Computed values

r2SCAN+rVV10 predicts that monoclinic C4H4MnN8O2 [P21/c] has a ∂E_g/∂p of 29.0 meV/GPa, a computed ∂E_g/∂(ln V) of -0.65 eV, a computed volume deformation potential of the minimum direct band gap of -0.77 eV, a volume dependence of the magnetic moment, ∂ln m/∂ln V of 0.06 and an inverse volume compressibility of 22.4 GPa.
r2SCAN+rVV10 gives Cs3Pr2ScSe6 [C2/m] a valence-band separation E_v1 − E_v2 of 0.00 eV.